Calculated properties

r²SCAN gives Ti2Co [Fd-3m] a theoretical density of 5.86 g/cm³, a decomposition energy (negative if stable) of 65 meV/atom, an atomization energy per atom of 4.91 eV/atom and a density of states at the Fermi level of 0.93 per eV per atom.

r2SCAN, intrinsic part, bands filled at 300 K gives Hf3NH3 [R3m] an intrinsic spin Hall conductivity calculated with r²SCAN of -692 ħ/e S/cm and a r2SCAN spin Hall conductivity with spin polarization parallel to the spin current of 200 ħ/e S/cm.

r2SCAN+rVV10, with independent particles gives LaIr2CdBi2 [P-4m2] a film k at 248 nm of 2.38 and a film n at 248 nm of 2.38.

r2SCAN+U predicts that Ag4MoO5 [I-4] has an enthalpy of formation of -0.89 eV/atom.